bare Ru(0001) versus amorphous Si$_{3}$N$_{4}$ with 4.3 NH$_{2}$ and 4.3 NH per nm², initial uptake of bis(ethylcyclopentadienyl)ruthenium after the inhibitor iodoethane (100 Pa; a layer with a one-molecule gap in each cell wherever it stays), p$_{precursor}$ = 10 Pa | transition-state theory on r²SCAN+rVV10 (no better than guessing on published processes) (remark: this method missed its lab check on sticking probabilities; first steps on ideal surfaces, not a film's selectivity; one patch of a glass that a learned potential made; the slab has a lower form; this approach missed its lab check on selectivity; uptake on Ru(0001) may be too high; uptake on Si3N4 is rough) | log10 of the ratio of the uptake rate on Ru(0001) to that on Si$_{3}$N$_{4}$ at 150 °C: 24.2 | log10 of the ratio of the uptake rate on Ru(0001) to that on Si$_{3}$N$_{4}$ at 250 °C: 20.6 | log10 of the ratio of the uptake rate on Ru(0001) to that on Si$_{3}$N$_{4}$ at 350 °C: 18.1